Calculated properties

[DD-RSH-CAM] pyrite-type GeN2, O incorporated on the N sublattice (ON): E(0/+1) - E_VBM = 1.26 eV, E_CBM - E(0/+1) = 2.84 eV, E(-1/0) - E_VBM = 1.43 eV, E_CBM - E(-1/0) = 2.67 eV
[r2SCAN] theta-Al2O3, Mg-Mg pair (MgAl–MgAl): E(-1/0) - E_VBM = 0.20 eV, E(-2/-1) - E_VBM = 0.66 eV
[DD-RSH-CAM] Ba2MgB6O12 [R-3], Ba-on-Mg antisite defect (BaMg): E(-2/0) - E_VBM = 8.28 eV, E_CBM - E(-2/0) = 1.20 eV, E(-4/-2) - E_VBM = 8.86 eV, E_CBM - E(-4/-2) = 0.61 eV
[r2SCAN+rVV10 with HSE06 band edges] As2Se3 [C2/m], interstitial H (H_i): E(-1/+1) - E_VBM = 0.70 eV, E_CBM - E(-1/+1) = 0.35 eV